Computed values

According to r²SCAN, MgRhPt2B in P4/mmm has a resistivity times mean free path along worst axis of 158 ×10⁻¹⁶ Ω m².
According to r²SCAN, Ba6RhPt2Ag in R3 has a resistivity times mean free path along worst axis of 43.6 ×10⁻¹⁶ Ω m².
At the r²SCAN level, Ba2LaAu in P4mm shows a resistivity times mean free path along worst axis of 80.0 ×10⁻¹⁶ Ω m² and a spin polarisation of current of -19 %.
According to r²SCAN+U, Zn3Cr3O8 in R-3m has a resistivity times mean free path along worst axis of 79.2 ×10⁻¹⁶ Ω m² and a spin polarisation of current of 100 %.
At the r²SCAN level, YPd in Pnma shows a resistivity times mean free path along worst axis of 22.3 ×10⁻¹⁶ Ω m².
According to r²SCAN, YAlSn2 in P4/mmm has a resistivity times mean free path along worst axis of 11.1 ×10⁻¹⁶ Ω m².
At the r²SCAN level, Sc12RhIn3 in P4/mmm shows a resistivity times mean free path along worst axis of 42.6 ×10⁻¹⁶ Ω m² and a spin polarisation of current of 11 %.
According to r²SCAN, CaAlTeO6 in P-31c has a resistivity times mean free path along worst axis of 74.1 ×10⁻¹⁶ Ω m² and a spin polarisation of current of -100 %.
According to r²SCAN, La8CoPt2 in C2/m has a resistivity times mean free path along worst axis of 37.5 ×10⁻¹⁶ Ω m² and a spin polarisation of current of 17 %.
According to r²SCAN, PdGe13Si17P in P1 has a resistivity times mean free path along worst axis of 324 ×10⁻¹⁶ Ω m².
According to r²SCAN+rVV10, In3Te in Imma has a resistivity times mean free path along worst axis of 23.5 ×10⁻¹⁶ Ω m².
At the r²SCAN level, Pd2Au2Zn in C2/m shows a resistivity times mean free path along worst axis of 14.4 ×10⁻¹⁶ Ω m².